{"compound": "amorphous SiO2 with 4.1 OH per nm²", "system": "trimethylindium adsorbed, 1.45 nm² cell, gas at 10 Pa", "method": "transition-state theory on r2SCAN+rVV10", "remark": "not checked against measurements; one patch of a glass that a learned potential made; the slab has a lower form", "log10 of the equilibrium fractional coverage by the intact molecule, ignoring reactions (250 °C)": -6.6}
{"compound": "Al in place of one Ti atom 2.2 Å below the TiN(100) surface", "method": "r2SCAN+rVV10 on rescaled rev-vdW-DF2 geometries", "remark": "the same calculation in rev-vdW-DF2 missed its lab check on pure metals", "substitution energy (Al taken from solid Al, Ti returned to solid Ti) [eV]": 1.71, "segregation energy (from the like site 4.2 Å deep, negative if this site is favored) [eV]": 0.08}
{"compound": "Al(100) + 0.8 F/nm² (adsorbed on the bare surface)", "system": "1.27 nm² cell", "method": "r2SCAN+rVV10", "mean Bader charge (added F bonded to 2 Al) [e]": -1.01, "mean F-Al bond length (added F bonded to 2 Al) [Å]": 1.861}
{"compound": "reaction Ru(CH2CHCHCH2)(PhEt)* → Ru(CH2CHCCH2)(PhEt)* + H* on Ru(10-15)", "system": "PhEt: ethylbenzene", "method": "rev-vdW-DF2", "C-H distance in the transition state (breaking bond) [Å]": 1.62, "magnitude of the transition state's imaginary frequency (rigid slab) [cm-1]": 858, "net Bader charge on the adsorbate in the transition state [e]": -0.66, "zero-point correction to the forward barrier [eV]": -0.16}
{"compound": "hexagonal osmium (Os)", "space_group": "P63/mmc, #194", "system": "1/3[2-1-10](0001) slip", "method": "PBEsol on r2SCAN geometries", "remark": "not checked against measurements", "unstable stacking fault energy (relaxed only along the normal) [mJ/m²]": 2046}
{"compound": "complexation equilibrium [VF4(H2O)2]⁻(aq) + F⁻(aq) ⇌ [VF5(H2O)]²⁻(aq) + H2O", "method": "ωB97M-V/C-PCM//B3LYP-D4 with no outer waters", "remark": "the same calculation in ωB97M-V/SMD missed its lab check", "log10 of the binding constant at 25 °C": 8.2}
{"compound": "perovskite CaTiO3", "system": "(001) film at +2% biaxial strain, space group Pmn21", "method": "PBEsol", "remark": "not checked against measurements", "strain energy relative to the stress-free cell [meV per formula unit]": 37.5, "mean in-plane stress (positive if tensile) [GPa]": 4.7}
{"compound": "polar dissociation of an isolated MgF(NH2) molecule to Mg(NH2)⁺ and F⁻ by electron impact", "method": "PBE0-D3(BJ)//ωB97X-D3(BJ)", "remark": "not checked against measurements", "thermochemical threshold energy at 0 K [eV]": 9.81}
{"compound": "gaseous SiO", "system": "name: silicon monoxide", "method": "B2GP-PLYP-D3(BJ)//ωB97X-D3(BJ)", "vertical ionization energy [eV]": 11.63, "adiabatic ionization energy [eV]": 11.62}
{"compound": "Si0.5Ge0.5(100), with OH on each dimer's Si and H on its Ge, on alternate sides of the row, after replacing 0.8 OH per nm² by Cl", "system": "1.23 nm² cell", "method": "HSE06//r2SCAN+rVV10", "remark": "one random arrangement of the alloy; r2SCAN+rVV10 missed its lab check on level shifts", "highest occupied level of the slab's upper half (relative to vacuum) [eV]": -5.47, "lowest unoccupied level of the slab's upper half (relative to vacuum) [eV]": -3.73}
{"compound": "SiH2Cl2 adsorbed on bare β-Mo2N(001)", "system": "coverage 0.69 per nm², reacted: split into SiH (on Mo), H (on Mo) and 2 × Cl (on Mo), 1 Si-H and 2 Si-Cl bonds opened", "method": "r2SCAN+rVV10", "remark": "this method missed its lab check; the surface is metastable, as it has a lower form; other products may be lower", "reactive adsorption energy from the gas (negative if exothermic) [eV]": -4.44}
{"compound": "clean AlN(10-10) surface", "system": "neutral Mg atom on Al's site, 1.23 nm² cell", "method": "r2SCAN+rVV10", "remark": "a carrier lies partly on the slab's underside", "Bader charge of the Mg atom (in the top atomic layer) [e]": 1.70, "Bader charge of the Mg atom (in the second atomic layer) [e]": 1.70, "Bader charge of the Mg atom (in the third atomic layer) [e]": 1.69, "Bader charge of the Mg atom (in the fourth atomic layer) [e]": 1.69, "Bader charge of the Mg atom (in the sixth atomic layer) [e]": 1.69}